Calculated properties

Compound; Case; Theory; Remark; Result
structurally distorted (100)-oriented cubic TaN with a bare surface; S atom (bonded to 2 H, and to Ta of the surface) of intact adsorbed H2S, surface coverage 0.65 nm⁻²; r2SCAN ΔSCF on r2SCAN+rVV10 geometries; "not checked against measurements; the thin slab distorts; the surface is metastable, as it has a lower form; the slab is probably too thin, so it may be 0.4 eV off; at best metastable, as a reacted form is lower"; "core-level S 2p3/2 binding-energy shift (relative to S bonded to 2 H in gaseous H2S, after adding the adsorbate-free surface's work function) -2.43 eV; initial-state part of the S 2p3/2 shift (relative to S bonded to 2 H in gaseous H2S, after adding the adsorbate-free surface's work function) 1.45 eV; final-state (screening) part of the S 2p3/2 shift (relative to S bonded to 2 H in gaseous H2S, after adding the adsorbate-free surface's work function) -3.88 eV"
pristine Cu(100); "S atom (in F3S, which has no bond to the surface; bonded to 3 F) of reacted SF6 (split into F3S (with no bond to the surface) and 3 × F (on Cu)), surface coverage 0.99 nm⁻²"; RPBE ΔSCF on r2SCAN+rVV10 geometries; "not checked against measurements; other products may be lower; a charge-transfer final state, so the main line may lie higher"; core-level S 2p3/2 binding-energy shift (relative to S bonded to 6 F in gaseous SF6, after adding the adsorbate-free surface's work function) -6.85 eV
gaseous sulfur dioxide (SO2); S atom (bonded to 2 O), isolated molecule; all-electron r2SCAN ΔSCF on r2SCAN+rVV10 geometries; -; core-level S 2p3/2 binding-energy shift (relative to S bonded to 2 H in gaseous H2S) 4.31 eV